Computed values

[Mo(HPO4)(H2O)5]⁺ cation in water, octahedral, quartet, ligand bound by 1 phosphoryl O, protonated at phosphoryl O; ligand, in any protonation state: phosphate by B3LYP-D4/C-PCM with 12 explicit outer waters → mean bond length from Mo to the ligand's phosphoryl O 2.082 Å, mean bond length from Mo to water 2.149 Å, number of hydrogen bonds donated to the outer waters 8, number of hydrogen bonds accepted from the outer waters 5